Simulation summary

With GGA-PBEsol, we obtain for a neutral silver antisite on the copper site in AgCuIn₄ [Cccm] (supercell size: 36 atoms, reference: pure elements) a formation energy of -0.1 eV.
Calculations on indium-site cadmium (site 2 of 3) in In₃Ga₂Al₃P₈ [Cm] (1/6 substitution) with HSE yield a calculated widest gap near the Fermi level of 1.716 eV and a calculated gap between filled and empty levels of 0.000 eV.
With HSE03, we obtain for the (110) surface of Ta₂WCu [P4/mmm] (6.9 Å thick) a density of states within about 0.2 eV of the Fermi level of 0.674 states/eV per atom.
Calculations on a neutral Se vacancy (site 4 of 5) in a sheet of TiSn4S5Se5 (30-atom cell) with GGA-PBEsol (remark: doubtful: it relaxed to a cell whose proportions differ from the given one's by over 8%) yield an ionization potential of 5.8 eV.
With HSE, we obtain for selenium-site chlorine (site 2 of 3) in Pb₃SnSSe₃ [Pmm2] (1/12 substitution) a calculated widest gap near the Fermi level of 0.217 eV and a calculated gap between filled and empty levels of 0.000 eV.
Calculations on Mg2Hf2Zn3Cd [Fmmm] with PET-OMat-S (machine-learned potential) yield a bulk modulus of 79 GPa.
With HSE, we obtain for I substituting for Te (site 2 of 3) in Cd2Zn2SeTe3 [P3m1] (1 in 12) a calculated widest gap near the Fermi level of 0.925 eV and a calculated gap between filled and empty levels of 0.000 eV.
With r2SCAN+D3(BJ), we obtain for the (100) surface of HfSnGe₂O₈ [Imm2] (9.8 Å thick) an ionization potential of 7.4 eV.
With MACE-MPA-0+D3(BJ) (machine-learned potential), we obtain for cadmium-site indium (next to 3 S and 1 Se) in Cd₆S₄SeTe [R3] (1/12 substitution) a substitution energy of 0.5 eV.
Calculations on Hf₃W₃C₄Si₂ [P3m1] with HSE yield a density of states within about 0.4 eV of the Fermi level of 0.338 states/eV per atom.
With r2SCAN+D4, we obtain for Cs₂KRbAs₆ [Fmm2] a calculated band gap of 0.6 eV.
Calculations on germanium-site antimony in A15 Mo₃Ge [Pm-3n] (1/8 substitution) with optPBE-vdW yield a density of states within about 0.4 eV of the Fermi level of 0.545 states/eV per atom.
Calculations on GaS [C2/m] with TPSSh yield a calculated band gap of 2.6 eV. Measurements on GaS (phase not stated) find a band gap of 2.5 eV (indirect, bulk).
With GGA-PBEsol, we obtain for a neutral lithium interstitial in CsGeO₆I [P312] (27-atom supercell) a net spin moment of the cell of 0.928 μB and a largest spin moment on one atom of 0.121 μB.
With WC, we obtain for calcium-site tantalum in CaIrAl₄Si₂ [P4/mmm] (1/4 substitution) a density of states within about 0.4 eV of the Fermi level of 0.352 states/eV per atom.
With r²SCAN, we obtain for a two-dimensional (2D) nanosheet of InBr₃ [C2/m] (number of layers: 2) an ionization potential of 7.7 eV.